{"compound": "zircon-type hafnium silicate", "system": "Ni_Si", "method": "DFT-r2SCAN", "remark": "this charge state isn't settled", "Q_Bader(Ni), q = +2 [e]": 1.58, "Q_Bader(Ni), q = +1 [e]": 1.59, "Q_Bader(Ni), q = 0 [e]": 1.55}